First-principles data

At the r2SCAN meta-GGA level, L12 ScPd3 (space group Pm-3m) shows a density of states within about 0.2 eV of the Fermi level of 0.538 states/eV per atom, a mean Fermi velocity of 4.220 10⁵ m/s, a Drude plasma energy (mean over directions) of 4.914 eV and a resistivity times mean free path, ρλ (mean over directions) of 11.78 10⁻¹⁶ Ω m². At the GGA-PBE level, OsSe2 (space group P42/mnm) shows a density of states within about 0.2 eV of the Fermi level of 0.334 states/eV per atom. According to PBEsol+SOC, bcc Sn (space group Im3̄m, cubic) has a density of states within about 0.2 eV of the Fermi level of 0.588 states/eV per atom and a mean Fermi velocity of 14.35 10⁵ m/s. According to GGA-PBEsol, LaAu (space group Cmcm) has a density of states within about 0.2 eV of the Fermi level of 0.713 states/eV per atom, a mean Fermi velocity of 4.301 10⁵ m/s, a Drude plasma energy (mean over directions) of 4.003 eV and a resistivity times mean free path, ρλ (mean over directions) of 16.67 10⁻¹⁶ Ω m². At the GGA-PBE level, tetragonal W₂GeSi₃ (space group P4mm, tetragonal) shows a density of states within about 0.2 eV of the Fermi level of 0.124 states/eV per atom. At the GGA-PBEsol level, YCdGe (space group P63/mmc) shows a density of states within about 0.2 eV of the Fermi level of 0.469 states/eV per atom. According to GGA-PBEsol, rocksalt ScS (space group Fm3̄m, cubic) has a density of states within about 0.2 eV of the Fermi level of 0.507 states/eV per atom, a mean Fermi velocity of 7.551 10⁵ m/s, a Drude plasma energy (mean over directions) of 6.798 eV and a resistivity times mean free path, ρλ (mean over directions) of 8.463 10⁻¹⁶ Ω m². According to r2SCAN meta-GGA, cubic WPtSi (space group F4̄3m, cubic) has a density of states within about 0.2 eV of the Fermi level of 1.116 states/eV per atom and a mean Fermi velocity of 2.943 10⁵ m/s. At the GGA-PBE level, hexagonal SrGa₂ (space group P6/mmm, hexagonal) shows a density of states within about 0.2 eV of the Fermi level of 0.467 states/eV per atom and a mean Fermi velocity of 5.188 10⁵ m/s. According to DFT-LDA, orthorhombic NiB (space group Cmcm, orthorhombic) (at 3 GPa) has a density of states within about 0.2 eV of the Fermi level of 0.270 states/eV per atom and a mean Fermi velocity of 4.944 10⁵ m/s. According to GGA-PBE, hexagonal TaTiC₂ (space group P6̄m2, hexagonal) has a density of states within about 0.2 eV of the Fermi level of 0.296 states/eV per atom and a mean Fermi velocity of 5.925 10⁵ m/s. Measurements on Cu (Fm-3m) find a plasma energy of 8.4 eV (300 K, infrared Drude fit). At the RPBE level, cubic Cu (space group Fm3̄m, cubic) shows a density of states within about 0.2 eV of the Fermi level of 0.299 states/eV per atom, a mean Fermi velocity of 11.18 10⁵ m/s, a Drude plasma energy (mean over directions) of 8.942 eV and a resistivity times mean free path, ρλ (mean over directions) of 6.928 10⁻¹⁶ Ω m². According to optB88-vdW, cubic Ti₃AlC (space group Pm3̄m, cubic) (under biaxial strain of -2.25% in the (001) plane, other dimensions fixed) has a density of states within about 0.2 eV of the Fermi level of 0.584 states/eV per atom. At the GGA-PBEsol level, 1T-LiTiSe₂ shows a density of states within about 0.2 eV of the Fermi level of 0.561 states/eV per atom, a mean Fermi velocity of 3.506 10⁵ m/s, a Drude plasma energy (mean over directions) of 3.552 eV, a Drude plasma energy (in the basal plane) of 4.124 eV, a Drude plasma energy (along c) of 1.958 eV and a resistivity times mean free path, ρλ (mean over directions) of 15.27 10⁻¹⁶ Ω m². At the vdW-DF-C09 level, tetragonal Ti₂Cd (space group I4/mmm, tetragonal) (biaxial ε_∥ = +0.8%, (001) plane) shows a density of states within about 0.2 eV of the Fermi level of 0.666 states/eV per atom, a mean Fermi velocity of 2.750 10⁵ m/s, an energy relative to the unstrained cell of 1.131 meV/atom and a mean in-plane stress, positive in tension of 1.176 GPa. According to GGA-PBEsol, trigonal NbVC (space group P3m1, trigonal) has a density of states within about 0.2 eV of the Fermi level of 0.593 states/eV per atom, a mean Fermi velocity of 2.362 10⁵ m/s, an elastic constant C11 of 428.7 GPa, an elastic constant C12 of 145.7 GPa, an elastic constant C13 of 124.7 GPa and an elastic constant C33 of 420.4 GPa.